1. CaCo(SeO4)2 (space group R-3): r2SCAN+U effective density of valence states at 300 K 6.6e+20 per cm³, distance to the next valence band of its spin 0.11 eV, distance to the valence top of the other spin 0.29 eV
2. Zr2Pd3Cu2 intermetallic (space group C2/m): r2SCAN meta-GGA formation energy -0.54 eV/atom
3. calcium zirconium antimonide CaZrSb2 (space group R-3m): r2SCAN+rVV10 nearest neighbours (Zr–Sb) 2.94 Å, nearest neighbours (Ca–Sb) 3.13 Å
4. K2PtSe2 (space group Immm): r2SCAN+rVV10 electron density of states mass 2.5 m_e, effective density of conduction states at 300 K 1e+20 per cm³, distance to the next conduction band 2.26 eV, hole mass 1.7 m_e, hole density of states mass 3.2 m_e, effective density of valence states at 300 K 1.5e+20 per cm³
5. SrMg6Ga2 (space group P4/mmm): r2SCAN meta-GGA states at the Fermi level 0.35 per eV per atom
6. calcium bismuth rhodium oxide Ca2BiRhO6 (space group P21/c): r2SCAN meta-GGA electrons per atom (filled shells, Bi 6s) 1.1, band centre from the valence band top (filled shells, Bi 6s) -10.00 eV, electrons per atom (filled shells, Bi 6p) 1.2, band centre from the valence band top (filled shells, Bi 6p) -5.52 eV, electrons per atom (filled shells, Rh 4d) 7.2, band centre from the valence band top (filled shells, Rh 4d) -2.58 eV
7. SrAgSn intermetallic (space group P-6m2): r2SCAN meta-GGA volume 27.7 Å³/atom
8. Ni2Cu7Zn3 (space group I4/mmm): r2SCAN meta-GGA electrons per atom (filled shells, Ni 3d) 9.0, band centre from the Fermi level (filled shells, Ni 3d) -1.48 eV, electrons per atom (filled shells, Cu 3d) 9.8, band centre from the Fermi level (filled shells, Cu 3d) -3.20 eV, electrons per atom (filled shells, Zn 3d) 10, band centre from the Fermi level (filled shells, Zn 3d) -7.62 eV
9. Pd7Zn3 (space group C2/m): r2SCAN meta-GGA reflectance (450 nm) 58 %, reflectance (550 nm) 62 %, reflectance (633 nm) 64 %, reflectance (650 nm) 64 %
10. C44H22F4N4 (space group P-1): r2SCAN+rVV10 hole mass (along b) 0.94 m_e, hole mass (at 2° from a) 5.4 m_e
11. orthorhombic ZnGeN2 (space group Pna21): r2SCAN meta-GGA distance to the next valence band 0.00 eV
12. PbBi2Fe2TiO9 (space group Cmm2): r2SCAN+U electrons per atom (filled shells, Pb 6s) 1.8, band centre from the valence band top (filled shells, Pb 6s) -5.59 eV, electrons per atom (filled shells, Pb 6p) 1.0, band centre from the valence band top (filled shells, Pb 6p) -3.17 eV, electrons per atom (filled shells, Bi 6s) 1.8, band centre from the valence band top (filled shells, Bi 6s) -8.67 eV